Calculated properties

crystal & symmetry & method & result \\
\hline
C$_{7}$H$_{15}$NO$_{10}$Zn & P$\bar{1}$ & r2SCAN+rVV10 & electron occupation of the 2p subshell per carbon atom 2.5; VBM-referenced center of mass of the occupied C 2p partial DOS -4.86 eV; electron occupation of the 2p subshell per oxygen atom 4.9; VBM-referenced center of mass of the occupied O 2p partial DOS -3.30 eV \\
CuGaAl & P4/nmm & r2SCAN & electron occupation of the 3d subshell per copper atom 9.7; normalized first moment of the occupied Cu 3d projected density of states about E$_{F}$ -4.20 eV; electron occupation of the 4s subshell per gallium atom 1.2; normalized first moment of the occupied Ga 4s projected density of states about E$_{F}$ -6.49 eV; electron occupation of the 4p subshell per gallium atom 2.2; normalized first moment of the occupied Ga 4p projected density of states about E$_{F}$ -3.67 eV \\
ordered W$_{0.5}$Mo$_{0.5}$Se$_{0.5}$S$_{1.5}$ & P$\bar{6}$m2 & r2SCAN+rVV10 & electron occupation of the 5d subshell per tungsten atom 4.9; electron occupation of the 4d subshell per molybdenum atom 5.2; VBM-referenced center of mass of the occupied Mo 4d partial DOS -3.35 eV; electron occupation of the 4p subshell per selenium atom 4.2; VBM-referenced center of mass of the occupied Se 4p partial DOS -3.41 eV; electron occupation of the 3p subshell per sulfur atom 4.3 \\
Ca$_{2}$MgWN$_{4}$ & Pmn2$_{1}$ & r2SCAN & electron occupation of the 5d subshell per tungsten atom 3.5; VBM-referenced center of mass of the occupied W 5d partial DOS -3.25 eV; electron occupation of the 2p subshell per nitrogen atom 4.5; VBM-referenced center of mass of the occupied N 2p partial DOS -1.85 eV \\
ZnSeBr & P2/m & r2SCAN+rVV10 & electron occupation of the 3d subshell per zinc atom 10; VBM-referenced center of mass of the occupied Zn 3d partial DOS -6.60 eV; electron occupation of the 4p subshell per selenium atom 4.6; VBM-referenced center of mass of the occupied Se 4p partial DOS -2.76 eV; electron occupation of the 4p subshell per bromine atom 5.6; VBM-referenced center of mass of the occupied Br 4p partial DOS -2.78 eV \\
NiCmO3 & Pnma & r2SCAN+U & electron occupation of the 2p subshell per oxygen atom 4.9; normalized first moment of the occupied O 2p projected density of states about E$_{F}$ -3.11 eV \\
ScHfInAl & P4mm & r2SCAN & electron occupation of the 3d subshell per scandium atom 1.9; normalized first moment of the occupied Sc 3d projected density of states about E$_{F}$ -1.42 eV; electron occupation of the 5d subshell per hafnium atom 3.1; normalized first moment of the occupied Hf 5d projected density of states about E$_{F}$ -1.89 eV; electron occupation of the 5s subshell per indium atom 1.1; normalized first moment of the occupied In 5s projected density of states about E$_{F}$ -6.14 eV \\
CuZn$_{3}$W$_{4}$O$_{16}$ & P2 & r2SCAN+U & electron occupation of the 3d subshell per copper atom 9.1; VBM-referenced center of mass of the occupied Cu 3d partial DOS -3.43 eV; electron occupation of the 3d subshell per zinc atom 9.9; VBM-referenced center of mass of the occupied Zn 3d partial DOS -4.28 eV; electron occupation of the 5d subshell per tungsten atom 3.0; VBM-referenced center of mass of the occupied W 5d partial DOS -4.42 eV \\
PdBiSb & P4/nmm & r2SCAN+rVV10 & electron occupation of the 4d subshell per palladium atom 9.3; normalized first moment of the occupied Pd 4d projected density of states about E$_{F}$ -3.57 eV; electron occupation of the 6s subshell per bismuth atom 1.9; normalized first moment of the occupied Bi 6s projected density of states about E$_{F}$ -10.95 eV; electron occupation of the 6p subshell per bismuth atom 3.0; normalized first moment of the occupied Bi 6p projected density of states about E$_{F}$ -3.41 eV \\
Ba$_{2}$CaPd$_{3}$Sb$_{4}$ & P$\bar{4}$m2 & r2SCAN+rVV10 & electron occupation of the 5p subshell per antimony atom 4.0; normalized first moment of the occupied Sb 5p projected density of states about E$_{F}$ -2.51 eV \\
ScNiSb & P6$_{3}$/mmc & r2SCAN & electron occupation of the 3d subshell per scandium atom 1.9; normalized first moment of the occupied Sc 3d projected density of states about E$_{F}$ -2.17 eV; electron occupation of the 3d subshell per nickel atom 9.0; normalized first moment of the occupied Ni 3d projected density of states about E$_{F}$ -1.86 eV; electron occupation of the 5s subshell per antimony atom 1.6; normalized first moment of the occupied Sb 5s projected density of states about E$_{F}$ -10.24 eV \\
NiPt$_{2}$Cu & R$\bar{3}$m & r2SCAN & electron occupation of the 3d subshell per nickel atom 8.7; normalized first moment of the occupied Ni 3d projected density of states about E$_{F}$ -2.28 eV; electron occupation of the 5d subshell per platinum atom 9.0; normalized first moment of the occupied Pt 5d projected density of states about E$_{F}$ -3.75 eV; electron occupation of the 3d subshell per copper atom 9.8; normalized first moment of the occupied Cu 3d projected density of states about E$_{F}$ -2.54 eV \\
LiAc$_{3}$Cr$_{2}$O$_{9}$ & C2 & r2SCAN+U & electron occupation of the 2p subshell per oxygen atom 4.8; VBM-referenced center of mass of the occupied O 2p partial DOS -2.70 eV \\
MnNi$_{2}$Ir & P4/mmm & r2SCAN & electron occupation of the 3d subshell per manganese atom 5.6; normalized first moment of the occupied Mn 3d projected density of states about E$_{F}$ -2.67 eV; electron occupation of the 3d subshell per nickel atom 8.8; normalized first moment of the occupied Ni 3d projected density of states about E$_{F}$ -2.07 eV; electron occupation of the 5d subshell per iridium atom 8.1; normalized first moment of the occupied Ir 5d projected density of states about E$_{F}$ -3.14 eV \\
Mg3CrN3 & Cmcm & r2SCAN & electron occupation of the 3d subshell per chromium atom 4.6; VBM-referenced center of mass of the occupied Cr 3d partial DOS -3.04 eV; electron occupation of the 2p subshell per nitrogen atom 4.6; VBM-referenced center of mass of the occupied N 2p partial DOS -3.86 eV \\
C19H12N2O2 & C2221 & r2SCAN+rVV10 & electron occupation of the 2p subshell per nitrogen atom 3.6; VBM-referenced center of mass of the occupied N 2p partial DOS -4.95 eV \\
LaCuAl5 & P4/mmm & r2SCAN & electron occupation of the 3p subshell per aluminum atom 2.0; normalized first moment of the occupied Al 3p projected density of states about E$_{F}$ -3.40 eV \\
TaV$_{2}$Ga & P4/mmm & r2SCAN & electron occupation of the 5d subshell per tantalum atom 4.2; normalized first moment of the occupied Ta 5d projected density of states about E$_{F}$ -2.18 eV; electron occupation of the 3d subshell per vanadium atom 3.9; normalized first moment of the occupied V 3d projected density of states about E$_{F}$ -1.77 eV; electron occupation of the 4s subshell per gallium atom 1.1; normalized first moment of the occupied Ga 4s projected density of states about E$_{F}$ -7.25 eV \\
CsYbGaTe$_{3}$ & Cmcm & r2SCAN+rVV10 & electron occupation of the 5p subshell per cesium atom 6.0; normalized first moment of the occupied Cs 5p projected density of states about E$_{F}$ -9.76 eV; electron occupation of the 5d subshell per ytterbium atom 1.7; electron occupation of the 4f subshell per ytterbium atom 13.7; normalized first moment of the occupied Yb 4f projected density of states about E$_{F}$ -0.40 eV; electron occupation of the 4s subshell per gallium atom 1.2 \\
CsHg2AuCl8 & P-1 & r2SCAN+rVV10 & electron occupation of the 3p subshell per chlorine atom 5.5; VBM-referenced center of mass of the occupied Cl 3p partial DOS -1.63 eV \\
SrLa$_{2}$Mn$_{3}$O$_{9}$ & P$\bar{3}$c1 & r2SCAN+U & electron occupation of the 2p subshell per oxygen atom 5.0; normalized first moment of the occupied O 2p projected density of states about E$_{F}$ -3.81 eV \\
CaAuAl & P2$_{1}$/m & r2SCAN & electron occupation of the 5d subshell per gold atom 9.7; normalized first moment of the occupied Au 5d projected density of states about E$_{F}$ -5.28 eV; electron occupation of the 3p subshell per aluminum atom 2.7; normalized first moment of the occupied Al 3p projected density of states about E$_{F}$ -2.78 eV \\
NaAg$_{2}$ICl$_{6}$ & P1 & r2SCAN+rVV10 & electron occupation of the 4d subshell per silver atom 9.9; VBM-referenced center of mass of the occupied Ag 4d partial DOS -2.14 eV; electron occupation of the 5p subshell per iodine atom 4.0; electron occupation of the 3p subshell per chlorine atom 5.5; VBM-referenced center of mass of the occupied Cl 3p partial DOS -2.83 eV \\
CaYRh4 & F-43m & r2SCAN & electron occupation of the 4d subshell per yttrium atom 2.0; normalized first moment of the occupied Y 4d projected density of states about E$_{F}$ -2.33 eV; electron occupation of the 4d subshell per rhodium atom 8.4; normalized first moment of the occupied Rh 4d projected density of states about E$_{F}$ -2.35 eV \\
La$_{2}$ZnCoO$_{6}$ & R$\bar{3}$ & r2SCAN+U & electron occupation of the 3d subshell per cobalt atom 6.9; VBM-referenced center of mass of the occupied Co 3d partial DOS -3.37 eV; electron occupation of the 2p subshell per oxygen atom 4.9; VBM-referenced center of mass of the occupied O 2p partial DOS -2.24 eV \\
CaCu$_{4}$Ga & Cmmm & r2SCAN & electron occupation of the 3d subshell per copper atom 9.8; normalized first moment of the occupied Cu 3d projected density of states about E$_{F}$ -3.18 eV; electron occupation of the 4s subshell per gallium atom 1.4; normalized first moment of the occupied Ga 4s projected density of states about E$_{F}$ -6.84 eV; electron occupation of the 4p subshell per gallium atom 3.1; normalized first moment of the occupied Ga 4p projected density of states about E$_{F}$ -3.11 eV \\
TlPbLaBr$_{6}$ & P$\bar{3}$1c & r2SCAN+rVV10 & electron occupation of the 6s subshell per thallium atom 2.0; VBM-referenced center of mass of the occupied Tl 6s partial DOS -3.42 eV; electron occupation of the 6p subshell per thallium atom 0.8; electron occupation of the 6s subshell per lead atom 2.0; VBM-referenced center of mass of the occupied Pb 6s partial DOS -6.48 eV; electron occupation of the 6p subshell per lead atom 1.4 \\
LaBiGeO5 & Pbca, no. 61 & r2SCAN & electron occupation of the 5d subshell per lanthanum atom 1.1; VBM-referenced center of mass of the occupied La 5d partial DOS -2.31 eV; electron occupation of the 4f subshell per lanthanum atom 0.2; VBM-referenced center of mass of the occupied La 4f partial DOS -1.39 eV; electron occupation of the 6s subshell per bismuth atom 1.7; VBM-referenced center of mass of the occupied Bi 6s partial DOS -7.70 eV \\
ScSnH & P$\bar{6}$m2 & r2SCAN & electron occupation of the 1s subshell per hydrogen atom 1.2; normalized first moment of the occupied H 1s projected density of states about E$_{F}$ -5.22 eV \\
CaYRu$_{4}$ & F$\bar{4}$3m & r2SCAN & electron occupation of the 4d subshell per yttrium atom 2.1; normalized first moment of the occupied Y 4d projected density of states about E$_{F}$ -2.08 eV; electron occupation of the 4d subshell per ruthenium atom 7.3; normalized first moment of the occupied Ru 4d projected density of states about E$_{F}$ -2.40 eV \\
Rb$_{2}$GeOTeSe & C2/m & r2SCAN+rVV10 & electron occupation of the 2p subshell per oxygen atom 5.0; VBM-referenced center of mass of the occupied O 2p partial DOS -3.64 eV; electron occupation of the 5s subshell per tellurium atom 1.8; VBM-referenced center of mass of the occupied Te 5s partial DOS -9.69 eV; electron occupation of the 5p subshell per tellurium atom 4.7; VBM-referenced center of mass of the occupied Te 5p partial DOS -0.90 eV \\
BaP$_{5}$ & P2$_{1}$/m & r2SCAN+rVV10 & electron occupation of the 5p subshell per barium atom 6.0; normalized first moment of the occupied Ba 5p projected density of states about E$_{F}$ -12.84 eV; electron occupation of the 3p subshell per phosphorus atom 3.6; normalized first moment of the occupied P 3p projected density of states about E$_{F}$ -3.68 eV \\